DFT results

A C atom (bonded to 2 H, N and C; one of 2 alike) of intact adsorbed SiMe3(NEt2) on bare W(110) surface (areal coverage of 0.88 per square nanometer) was studied in r2SCAN ΔSCF on r2SCAN+rVV10 geometries (remark: its lab check passed, but had no case like this), where its C 1s core-level binding energy relative to E_F (calibrated against one experimental peak) equals 285.92 eV. Within r2SCAN+rVV10, a short-circuited asymmetric capacitor of tetragonal BaTiO₃ (001) (P4mm) on SrRuO₃(001) with SrO termination, topped by Ir(001) (17 cation planes terminated by TiO₂, cubic perovskite SrRuO₃ and fcc Ir electrodes strained to the film, abrupt, single domain, P pointing away from the top electrode, planes numbered from the top electrode) (remark: not checked against measurements) is found to have an out-of-plane polar cation–anion displacement in cation layer 1 of 0.03 angstrom, an out-of-plane polar cation–anion displacement in cation layer 2 of 0.14 angstrom, an out-of-plane polar cation–anion displacement in cation layer 3 of 0.12 angstrom, an out-of-plane polar cation–anion displacement in cation layer 4 of 0.12 angstrom, an out-of-plane polar cation–anion displacement in cation layer 5 of 0.13 angstrom and an out-of-plane polar cation–anion displacement in cation layer 6 of 0.11 angstrom. The band of the antisymmetric Sn-N stretch of N bonded to two C and Sn (mixed with the skeletal bend at N bonded to two C and Sn; 2 modes per cell) at the reacting site after the step O-SiMe3* + Sn(NMe2)4 → O-Sn(NMe2)3* + SiMe3(NMe2) (earlier: SiMe3(NMe2) binds at O-H and loses NMe2 as HNMe2) on low-cristobalite SiO₂(101) (single-silanol coverage: 4.9 nm⁻²) (1.6 nm² per periodic cell) was studied in rev-vdW-DF2 (remark: such values missed their lab check in r2SCAN+rVV10; the product may have lower forms), where its harmonic vibrational frequency (intensity-weighted average) equals 503 1/cm. the reaction Ru(chd)(CO)2* → Ru(chd)(CO)* + CO* on Al/Ru-terminated RuAl(110) (chd: 1,3-cyclohexadiene) was studied in optB88-vdW//rev-vdW-DF2 (remark: this method puts whole depositions too far uphill), where its ΔE of reaction with adsorbates at infinite separation equals -0.18 eV. Within DFT-r2SCAN, InAlP₂ in space group P-4m2 doped to 1.4×10²¹ cm⁻³ with Se on the P sublattice (6.25% of sites) (long-range-ordered alloy, regularly spaced neutral dopants, constrained to the pristine r2SCAN cell, no SO coupling) (remark: the same calculation in HSE06 missed its lab check) is found to have a calculated energy gap change of the dopant-free host with an equal number of excess electrons in a homogeneous neutralizing background of -0.021 eV. Within optB88-vdW//rev-vdW-DF2, splitting of chemisorbed CH₃CCH into adsorbed CH₃CC and a hydrogen adatom on Al-terminated NiAl(100) (remark: not checked against measurements) is found to have a ΔE of reaction with adsorbates at infinite separation of 0.41 eV. A Si atom (bonded to 1 H at 1.51 Å, 1 O at 1.67 Å and 2 Si at 2.34 to 2.37 Å; bonded to the added H; 0.5 Å into the Si from the interface) at an O vacancy with added 2 H (charge 0; at the interface) in a stack of HfO₂/Si(001) was studied in PBEsol ΔSCF on HSE06 geometries (remark: atoms' shifts narrowly missed their lab check; one small model of the interface; the frozen core made Si's shifts 12% too large in test molecules), where its Si 2p CLS vs. the average BE inside defect-free Si equals 1.06 eV, its initial-state component of the Si 2p binding-energy shift, referenced to the average peak position inside the pristine silicon equals 0.67 eV and its contribution of final-state effects to ΔE_B(Si 2p), measured from the mean E_B inside the Si without the defect equals 0.39 eV. A defect pair of a substitutional Be impurity at the Ga site and an O vacancy (Be_Ga–V_O) in β-Ga₂O₃ (with the Ga site 6-coordinated by O (⟨d⟩ = 2.00 Å) and the O site 3-coordinated by Ga (⟨d⟩ = 1.87 Å), net spin moment 1 μ_B at q = 0, 0 μ_B at q = -1, q = 0 metastable) was studied in HSE06 + one-dimensional multiphonon theory (remark: one charge is never the lowest (negative U); the host also self-traps holes; from an extrapolated curve; other routes probably dominate; such values missed their lab check badly, and real capture can be far faster), where its direct NMP hole capture cross section, 300 K, charge state -1 equals 4.1e-17 cm², its direct NMP hole capture cross section, 150 K, charge state -1 equals 2.2e-17 cm², its direct NMP hole capture cross section, 450 K, charge state -1 equals 9.9e-17 cm², its direct multiphonon hole capture coefficient at room temperature for the defect in charge state -1 equals 2.5e-10 cm³/s and its E_a of the hole-capture cross-section σ_p(T) around 300 K (initial charge state q = -1) equals 0.05 eV. Within r2SCAN-D4/SMD//B3LYP-D4, the aqueous cleavage of the B-O bond of B(OH)2-OSi(OH)3 (a cluster model of borosilicate glass) by water (no further explicit waters, etchant at 1 mol/L, direct path with no adduct) (remark: this method missed its lab check) is found to have a Gibbs energy change ΔG for forming the prereaction complex from the separated reactants at 25 °C of 5.5 kJ mol⁻¹, a TS ΔG relative to infinitely separated reactants, B-O bond formation, B-O bond cleavage and H transfer, 25 °C of 133.4 kJ mol⁻¹ and a relative Gibbs energy of the post-reaction complex (25 °C, separated reactants as zero) of 3.8 kJ mol⁻¹. Within HSE06 ΔSCF on r2SCAN+rVV10 geometries, a C atom (in C9H21O3Ti; bonded to H, O and 2 C; one of 3 alike) of the adsorbed product of the step O-H* + Ti(OiPr)4 → O-Ti(OiPr)3* + iPrOH on chlorinated α-Al₂O₃(0001) (5.1 terminal Cl/nm², 5.1 bridging OH/nm²) (areal coverage of 0.73 per square nanometer) (remark: its lab check passed, but had no case like this; the product may have lower forms) is found to have a C 1s core-level binding energy (CLBE, from the surface's pre-adsorption vacuum level, aligned to one measured peak) of 293.21 eV. Within HSE06 ΔSCF on r2SCAN+rVV10 geometries, a surface As atom (bonded to 3 Ga, and to F of the adsorbate; 0.4 Å below the adsorbate-free surface's top heavy atom) beside reacted XeF2 (split into Xe (with no bond to the surface), F (on Ga) and F (on As)) on clean GaAs(110) (areal coverage of 0.74 per square nanometer) (remark: its lab check passed, but had no case like this; its calibration, in a metal, may not carry over; other products may be lower) is found to have an As 3d5/2 core-level binding energy (CLBE, from the surface's pre-adsorption vacuum level, aligned to one measured peak) of 47.13 eV. A Ga atom (with a share of the trapped electrons; neighbours O at 1.93, 2.01, 2.01 and 2.08 Å; nearest metal Ga at 2.65 Å; 1.6 Å from the defect) at an O vacancy (charge 0; the missing O was bonded to 2 Ga and 2 Zn; nearest metals Ga at 1.5 Å, Ga at 1.6 Å, Zn at 2.5 Å, Zn at 2.8 Å and Zn at 3.3 Å) in non-crystalline In–Ga–Zn oxide with [In]:[Ga]:[Zn] = 1:1:4 was studied in HSE06 on r2SCAN geometries (remark: such values missed their lab check; a learned potential made the glass; includes a lasting rearrangement of the glass; the sign means little, as η is near 1), where its ⁷¹Ga NMR quadrupolar coupling parameter C_Q equals -7.9 MHz and its quadrupolar asymmetry equals 0.88.